First-principles data

compound & system & method & remark & result \\
\hline
3-layer stack of InSe in AbbA BccB AbbA stacking & notation starts at the bottom, capitals mark anions, subject to a perpendicular field D/ε0, positive when directed upward, structure kept fixed & rev-vdW-DF2 & not checked against measurements & clamped-ion out-of-plane polarizability per unit area over ε_0 (derivative of the potential step with respect to the field) 22.41 Å \\
amorphous In-Ga-Zn oxide (In:Ga:Zn = 10:1:1) & In atom (bonded to 4 O at 2.01 to 2.10 Å), defect-free, quenched sample 4 & DFT-r2SCAN & such values missed their lab check, which had only other elements; a learned potential made the glass & C_Q (e²qQ/h) of ¹¹⁵In 333 MHz; electric-field-gradient (EFG) asymmetry η 0.31 \\
Si/Ti-terminated (131) surface of C54-type TiSi₂ containing one C-on-Ti point defect 4.6 Å deep & axis convention a < b < c, C relaxes away from the substitutional site & rev-vdW-DF2 & - & vertical position of C above the clean surface's outermost atoms -3.82 Å; C off-centering distance 1.36 Å; nearest C–Si separation 1.88 Å; Bader charge on C -2.42 e; greatest distance moved by a host atom 0.77 Å \\
dissociation of adsorbed CH₂NH into CHNH* and H* on Si-terminated TaSi₂(101̄2) & - & rev-vdW-DF2 & not checked against measurements; the surface itself rearranges & reaction energy for separately adsorbed reactants and products 0.11 eV \\
silicon & complex of an interstitial fluorine atom and substitutional germanium, charge +1, atom: Si with 1 F at 1.75 Å, 2 Si at 2.32 Å and 1 Ge at 2.36 Å, 1.7 Å from the defect & r2SCAN ΔSCF & such values missed their lab check; one k-point can split like atoms by about 0.3 eV; the frozen core may make Si's shifts 10 to 20% too large & change in silicon 2p binding energy from its perfect-crystal value 1.61 eV; initial-state contribution to the Si 2p core-level shift relative to the perfect crystal 1.49 eV; final-state term of the Si 2p CLS (referenced to the defect-free bulk) 0.12 eV \\
α-cristobalite SiO₂(101) with 4.9 Q3 silanols (single Si-OH) per nm² & reaction O-Hf(NEtMe)3* + H2O + H2O → O-Hf(NEtMe)2(OH)* + HNEtMe + H2O (co-reactant's ligand exchange; following O-H* + Hf(NEtMe)4 → O-Hf(NEtMe)3* + HNEtMe; the grafted Hf is bonded to one O and one OH of the surface), 1.63 nm² slab cell & r2SCAN+rVV10 & - & ν_i(TS), lower bound 736 cm-1 \\
non-crystalline InGaZnO₄ & H atom (neighbours In at 1.87 Å (which has 5 O), In at 2.09 Å (4 O); nearest O at 2.65 and 2.73 Å) at an O vacancy holding one H (charge 0; as H on metal; the missing O was bonded to 1 In, 1 Ga and 1 Zn; nearest metals In at 1.9 Å, Zn at 2.0 Å, Ga at 2.3 Å, In at 2.8 Å and In at 3.5 Å) & DFT-r2SCAN & a learned potential made the glass; it may ionize in a larger cell; this form is never the stable one in HSE06 & atomic s spin population ρ_s in the PAW sphere 0.031 electrons \\
gas-phase dissociative ionization e⁻ + B(CH2tBu)Cl2 → B(CH2tBu)Cl + Cl⁺ + 2 e⁻ & - & r2SCAN-D4//ωB97X-D3(BJ) & not checked against measurements & E_th (thermochemical, 0 K) 18.02 eV \\